Computed values

* trigonal MnFeCo4Ni2 in P3m1, No. 156, 1:1 superlattice: PBEsol average volume per atom 10.4 Å3/atom